## VW4Mo3 (Immm)
r²SCAN results
unscreened plasma energy of free electrons: 6.97 eV
least unscreened plasma energy over polarisations: 6.67 eV
lowest plasmon: 10.85 eV
plasmonic quality −ε1/ε2 at 633 nm: 0.05
sunlight absorbed by an opaque piece: 36 %
daylight through a 10 nm film: 17 %